Compound & Case & Theory & Remark & Result \\
\hline
180° DW on (11-20) in wurtzite-type CdS & armchair-type inversion domain boundary, (0001) biaxial strain +3% & LDA on r²SCAN+rVV10 geometries & not checked against measurements & DW energy 110.3 mJ/m²; Ea for one-step motion of the whole domain wall, per unit area 79.6 mJ/m² \\
second transition state for Ga–O bond cleavage in Ga(OH)2(H2O)-OGa(OH)2(H2O) (Ga2O3 cluster model) by H2SO4 in aqueous solution & 3 further explicit waters, etchant at 1 mol/L, its parts already together, a path on which the metal first binds the new group; at this point: Ga-O breaks & B3LYP-D4/C-PCM & - & interatomic distance r(Ga-O) for the bond to the departing group 2.992 angstrom; modulus of the imaginary frequency ωi 69 cm^-1 \\
otherwise H-covered Si(001)-2×1 with rebonded SB steps & reaction Si3H8(g) → SiH(SiH3)2* + H* (dissociative adsorption) at the two atoms of the upper terrace's last dimer (bare Si and bare Si), 4.73 nm² cell & HSE06-D3(BJ)//r²SCAN+rVV10 & r2SCAN+rVV10 missed its lab check on barriers & barrier height referenced to the adsorbed state 0.23 eV; saddle-point energy relative to the separated reactants -0.47 eV; ΔE‡_rev 2.25 eV; energetic span δE, max(Ej − Ei) with state j after state i 0.23 eV \\
a-InGaZnO4 model prepared by cooling at 270 K/ps & Zn atom (bonded to 5 O; 3.45 Å from the defect) at an O vacancy holding one H (charge -1; as H on metal; the missing O was bonded to 2 In and 2 Ga; nearest metals Ga at 1.8 Å, Ga at 2.3 Å, In at 2.5 Å, Zn at 3.4 Å and In at 3.5 Å) & HSE06 on r²SCAN geometries & such values missed their lab check; a learned potential made the glass; the structure isn't a minimum in HSE06; it may ionize in a larger cell; metals trap two of the electrons, and in HSE06 such forms are almost never as stable as charge +1; includes a lasting rearrangement of the glass & ⁶⁷Zn C_Q 24.8 MHz \\
gas-phase reaction BiMe2(OiPr) → BiMe2 + OiPr & - & PBE0-D3(BJ) & - & initial-state Bi-O bond length for the ligand that is lost 2.085 angstrom; total Mayer-Wiberg bond order to the leaving ligand 0.72; compliance-based force constant of the bond that breaks 251 N/m; Bader charge of the leaving ligand in the reactant -0.61 e; vertical electronic dissociation energy (unrelaxed fragments) 268 kJ mol⁻¹ \\
single Ta-for-Al substitution in the surface plane of NiAl(110) with mixed Al/Ni termination & - & rev-vdW-DF2 & this method missed its lab check on pure metals & energy to replace one aluminum atom with tantalum using the elemental solids as reservoirs 1.50 eV; seg. energy (ref. like site at depth 4.2 Å, negative favors this site) 0.16 eV \\
a-SiO2 with an OH site density of 4.1 sites/nm² & reaction [C5H9O2]* + Hf(NMe2)4 → NMe2* + [C5H9O2]Hf(NMe2)3 (Hf(NMe2)4 = tetrakis(dimethylamido)hafnium) at a full inhibitor layer of pivalic acid (bound by tBuCOOH + OH* → C5H9O2* + H2O; 2.8 per nm²), less one molecule per cell,, surface cell area 1.45 nm² & r²SCAN+rVV10 & not checked against measurements; one patch of a glass that a learned potential made; the separated products may be too high; the slab has a lower form & E(separated products) − E(separated reactants) -0.67 eV \\
Si0.5Ge0.5(100)-(2×1), with one Cl on each dimer atom & recoil ejection of GeCl from the surface, kick along the outward normal to the group GeCl as a whole, which has 2 Ge-Ge and 1 Ge-Si bonds to the surface and whose Ge lies 2.05 Å below the highest atom, 1.22 nm² cell at 0 K, one trajectory after a recoil of 7.011 eV & r²SCAN molecular dynamics & - & normal component of the GeCl kinetic energy after 15.48 fs 6.16 eV; normal component of the GeCl kinetic energy after 31.81 fs 4.41 eV; normal component of the GeCl kinetic energy after 50.45 fs 2.99 eV; normal component of the GeCl kinetic energy after 76.58 fs 2.16 eV; normal component of the GeCl kinetic energy after 100.43 fs 1.71 eV; normal component of the GeCl kinetic energy after 132.23 fs 1.22 eV \\
a-Al2O3 with an OH site density of 7.2 sites/nm² & reaction O-H* + Hf(NMe2)4 → O-Hf(NMe2)3* + HNMe2 (Hf(NMe2)4 = tetrakis(dimethylamido)hafnium) at a full inhibitor layer of bis(dimethylamino)dimethylsilane (bound by SiMe2(NMe2)2 + H* → SiC4H12N* + C2H7N; 1.8 per nm²), less one molecule per cell,, 1.11 nm² slab cell, gas phase at 10 Pa & transition-state theory on ωB97M-V//r²SCAN+rVV10 & not checked against measurements; crowded by its periodic images; one patch of a glass that a learned potential made; other bonds change too; the slab has a lower form; with estimated vibrations & log10 of the site-normalised net rate (s⁻¹) at 150 °C, parallel reactions not considered 4.1; log10 of the site-normalised net rate (s⁻¹) at 250 °C, parallel reactions not considered 4.1; log10 of the site-normalised net rate (s⁻¹) at 350 °C, parallel reactions not considered 4.0 \\
NiCp2 adsorbed on a free monolayer of MoS2 & undissociated, 0.72 molecules/nm² & r²SCAN+rVV10 & - & shortest non-bonded adsorbate C to surface S distance 3.30 angstrom; largest Δd(Ni-C) on adsorption -0.010 angstrom \\
bromine transfer from adsorbed SiBr3I to the Si-terminated (10-11) surface of hexagonal MoSi2 to form adsorbed SiBr2I & - & harmonic transition-state theory on rev-vdW-DF2 & this method missed its lab check on barriers; the surface itself rearranges & log10 of the forward rate coefficient in s⁻¹ at 200 °C 7.8; log10 of the forward rate coefficient in s⁻¹ at 300 °C 8.7; log10 of the forward rate coefficient in s⁻¹ at 400 °C 9.3; log10 of the reverse rate constant in s⁻¹ at 300 °C, per site at unit coverages -2.8; base-10 logarithm of the reactive sticking coefficient at 300 °C -3.7 \\
orthorhombic tritantalum pentanitride & Ta-site Al, 8f position, 6-fold N coordination at mean distance 2.09 Å, μi set to the elemental phases & HSE06 hybrid DFT & a hybrid suits this metal reservoir poorly; not checked against measurements & defect formation energy E^f for a mid-gap Fermi level 2.91 eV; most stable charge state with the Fermi level at midgap 2 e; formation energy in the +2 charge state with the Fermi level at the valence band maximum 0.64 eV; formation energy in the -2 charge state with the Fermi level at the valence band maximum 5.19 eV \\